First-principles data

LDA run on Cu₂GaBSe₄ (No. 82), (100)-oriented surface, 10.8 Å thick film (remark: doubtful: it includes the strain energy of another functional's geometry) finished: surface energy per unit area = 1.02 J/m^2
r2SCAN+D3(BJ) run on ordered SnS₁.₅Se₀.₅ (No. 12) finished: a-axis length = 24.89 Å, b lattice parameter = 3.703 Å, c-axis lattice parameter = 6.404 Å, theoretical density = 4.797 g cm⁻³, average distance from each atom to its closest neighbor = 2.592 Å, lattice angle β of the conventional cell = 104.6 °